Compound  Symmetry  System  Theory  Remark  Smallest-magnitude principal value of the ¹³⁹La hyperfine tensor [MHz]  Middle eigenvalue of the ¹³⁹La hyperfine interaction tensor (ordered by absolute value) [MHz]  Largest-magnitude principal value of the HFC tensor A(¹³⁹La) [MHz]
hexagonal lanthanum(III) oxide  P3̄m1  vacancy–Si defect pair (Vac(O)–Si(La)), charge +2, spin 1/2, on the O site with 6 La at a mean 2.73 Å, about Cs symmetry, nucleus: La with 6 O at 2.33 to 2.66 Å, 3.85 Å from the atom with the most spin, mean of 2 alike  HSE06  the isotropic part lacks core polarization  161  161  236